First-principles data

With HSE06+D3(BJ), we obtain for CH₆F₆N₃As [R3̄m] (under 4.5 GPa pressure) a frequency of the lowest Γ-point optical mode (negative values denote imaginary frequencies) of 80.01 cm-1.
With Stillinger-Weber (force field), we obtain for ordered HgS₀.₂₅Te₀.₇₅ [P3m1] a frequency of the lowest Γ-point optical mode (negative values denote imaginary frequencies) of 26.81 cm-1.